Simulation summary

Within r2SCAN+rVV10, a wurtzite-phase AlN (0001) layer between two grounded Ru (0001) contacts (6 cation planes thick, hcp Ru strained to fit the film, abrupt single-domain model, at the interface that the polarization points away from) (remark: not checked against measurements) is found to have an interfacial N–Ru contact density (N in the film, Ru in the electrode) of 12.0 per nm², a shortest N(film)–Ru(electrode) distance of 2.18 Å, an average N(film)–Ru(electrode) contact distance of 2.20 Å, an interfacial Al–Ru contact density (Al in the film, Ru in the electrode) of 16.0 per nm², a shortest Al(film)–Ru(electrode) distance of 2.81 Å and an average Al(film)–Ru(electrode) contact distance of 2.91 Å. a short-circuited RuO$_{2}$(101)/GaN(0001)/RuO$_{2}$(101) capacitor with a wurtzite film and O-terminated electrodes (8 cation planes thick, rutile RuO2 strained to fit the film, single domain, at the interface that the polarization points away from) was studied in r2SCAN+rVV10 (remark: not checked against measurements; the electrode is strained by up to 5.2%; an electrode reconstructed; an interface reacted), where its interfacial N–Ru contact density (N in the film, Ru in the electrode) equals 12.8 per nm², its shortest N(film)–Ru(electrode) distance equals 1.72 Å, its average N(film)–Ru(electrode) contact distance equals 2.07 Å, its interfacial Ga–O contact density (Ga in the film, O in the electrode) equals 11.4 per nm², its shortest Ga(film)–O(electrode) distance equals 1.85 Å and its average Ga(film)–O(electrode) contact distance equals 1.93 Å. a shorted capacitor of wurtzite Al0.67Sc0.33N (0001) on Ti-ended TiN(111) and under Ru(0001) (8 cation planes thick, ordered alloy with zigzag chains of the rarer cation, rock-salt TiN and hcp Ru strained to fit the film, abrupt single-domain model, polarized away from the top interface, at the interface that the polarization points away from) was studied in r2SCAN+rVV10 (remark: not checked against measurements; the bottom electrode is strained by up to 5.6%), where its interfacial N–Ru contact density (N in the film, Ru in the electrode) equals 14.5 per nm², its shortest N(film)–Ru(electrode) distance equals 2.08 Å, its average N(film)–Ru(electrode) contact distance equals 2.21 Å, its interfacial Sc–Ru contact density (Sc in the film, Ru in the electrode) equals 14.5 per nm², its shortest Sc(film)–Ru(electrode) distance equals 2.68 Å and its average Sc(film)–Ru(electrode) contact distance equals 3.21 Å. a short-circuited RuAl(001)/Al$_{0.67}$Sc$_{0.33}$N(0001)/RuAl(001) capacitor with a wurtzite film and Ru-terminated electrodes (8 cation planes thick, ordered alloy with zigzag chains of the rarer cation, CsCl-type RuAl strained to fit the film, abrupt single-domain model, at the interface that the polarization points away from) was studied in r2SCAN+rVV10 (remark: not checked against measurements; the electrode is strained by up to 5.5%), where its interfacial N–Ru contact density (N in the film, Ru in the electrode) equals 14.5 per nm², its shortest N(film)–Ru(electrode) distance equals 2.01 Å, its average N(film)–Ru(electrode) contact distance equals 2.16 Å, its interfacial Al–Ru contact density (Al in the film, Ru in the electrode) equals 15.7 per nm², its shortest Al(film)–Ru(electrode) distance equals 2.59 Å and its average Al(film)–Ru(electrode) contact distance equals 2.97 Å.